Calculated properties

transition-state theory on optB88-vdW//r²SCAN+rVV10 run on bare TiN(100) surface, reaction [C4H4N]* + Mo(CO)6 → [C4H4N]Mo(CO)5* + CO at a full inhibitor layer of pyrrole (bound by pyrrole → C4H4N* + ½ H2; 3.9 per nm²), 1.78 nm² cell, gas at 10 Pa (remark: not checked against measurements; an unconfirmed saddle; with estimated vibrations) finished: kB T² d ln k/dT for the reaction from the adsorbed state at 250 °C = 1.26 eV, lg(k/s⁻¹) for the reaction starting from the adsorbed state, 250 °C = 1.0, log10 of the reaction probability at 250 °C = -11.1
transition-state theory on optB88-vdW//r²SCAN+rVV10 run on bare W(110), reaction [C4H9S]* + HfCp2Cl2 → Cl* + [C4H9S]Hf(C5H5)2Cl (HfCp2Cl2 = dichlorobis(cyclopentadienyl)hafnium) at a full inhibitor layer of butanethiol (bound by BuSH → C4H9S* + ½ H2; 6.1 per nm²), 1.48 nm² cell, gas at 10 Pa (remark: not checked against measurements; an inhibitor lifts off the surface, over an unknown barrier; from a constrained structure, not a true saddle; with estimated vibrations) finished: kB T² d ln k/dT for the reaction from the adsorbed state at 250 °C = 5.97 eV, lg(k/s⁻¹) for the reaction starting from the adsorbed state, 250 °C = -45.5, log10 of the reaction probability at 250 °C = -59.3
transition-state theory on optB88-vdW//r²SCAN+rVV10 run on dried amorphous SiO2, with strained, exposed Si and 1.4 free OH per nm², reaction O-H* + RuCp2 → O-Ru(C5H5)* + CpH (RuCp2 = bis(cyclopentadienyl)ruthenium), 1.45 nm² cell, gas at 10 Pa (remark: r2SCAN+rVV10 missed its lab check on sticking probabilities; one patch of a glass that a learned potential made; the slab has a lower form) finished: kB T² d ln k/dT for the reaction from the adsorbed state at 250 °C = 1.70 eV, lg(k/s⁻¹) for the reaction starting from the adsorbed state, 250 °C = -4.2, log10 of the rate constant of the reverse reaction in s⁻¹ at 250 °C = 6.7, log10 of the reaction probability at 250 °C = -14.7
transition-state theory on optB88-vdW//r²SCAN+rVV10 run on clean copper (111) surface, reaction HfCl4 → HfCl3* + Cl* at a full inhibitor layer of butanoic acid (bound by nPrCOOH → C4H7O2* + ½ H2; 6.1 per nm²), less one molecule per cell,, 1.48 nm² cell, gas at 10 Pa (remark: not checked against measurements; from a constrained structure, not a true saddle; the inhibitors move aside, over an unknown barrier; the top may be a constrained point on the way into the layer; with estimated vibrations) finished: kB T² d ln k/dT for the reaction from the adsorbed state at 250 °C = 0.86 eV, lg(k/s⁻¹) for the reaction starting from the adsorbed state, 250 °C = 3.8, log10 of the rate constant of the reverse reaction in s⁻¹ at 250 °C = -5.5, log10 of the reaction probability at 250 °C = -9.4
transition-state theory on r²SCAN+rVV10 run on a-HfO2 with 6.7 F/nm², reaction MoOCl4 → MoOCl3* + Cl* (with one of the surface's O pulled off it and onto the Mo in the product's settled form), 1.19 nm² cell, gas at 10 Pa (remark: this method missed its lab check on sticking probabilities; a lower path may exist; an unconfirmed saddle; one patch of a glass that a learned potential made; the slab has a lower form; with estimated vibrations) finished: kB T² d ln k/dT for the reaction from the adsorbed state at 250 °C = 0.95 eV, log10 of the pre-exponential factor for the reaction from the adsorbed state in s⁻¹ at 250 °C = 12.8, lg(k/s⁻¹) for the reaction starting from the adsorbed state, 250 °C = 3.6, log10 of the rate constant of the reverse reaction in s⁻¹ at 250 °C = 0.0, base-10 logarithm of the per-site forward rate in s⁻¹ at 250 °C, assuming no reverse reaction = 3.5
transition-state theory on rev-vdW-DF2//r²SCAN+rVV10 run on clean ruthenium (0001) surface, reaction HfCp(NMe2)3 → C11H22HfN3* + H* (by C-H scission; HfCp(NMe2)3 = (cyclopentadienyl)tris(dimethylamido)hafnium) at a full inhibitor layer of benzenethiol (bound by PhSH → C6H5S* + ½ H2; 1.9 per nm²), less one molecule per cell,, 1.57 nm² cell, gas at 10 Pa (remark: not checked against measurements; an unconfirmed saddle; the inhibitors move aside, over an unknown barrier; with estimated vibrations) finished: kB T² d ln k/dT for the reaction from the adsorbed state at 250 °C = 0.41 eV, lg(k/s⁻¹) for the reaction starting from the adsorbed state, 250 °C = 9.2, log10 of the rate constant of the reverse reaction in s⁻¹ at 250 °C = 6.2, log10 of the reaction probability at 250 °C = -0.1